Computed values

formula & space group & system & functional & result \\
\hline
Ba$_{3}$MoO$_{6}$ & No. 12 & +2% (010) biaxial strain, out-of-plane dimension fixed & HSE06 & calculated minimum direct band gap 3.613 eV \\
TiTaCu4 & Immm & - & HSE06 & volume 13.4 Å^3/atom \\
MgInAlO$_{4}$ & No. 160 & +1% uniaxial deformation along [0001] & MS0 & calculated band gap 3.16 eV \\
Sr$_{2}$MnZnO$_{2}$Se$_{2}$ & No. 8 & - & PBEsol & speed of sound (shear waves, polycrystal) 2.360 km/s; Θ$_{D}$ (elastic) 288.1 K \\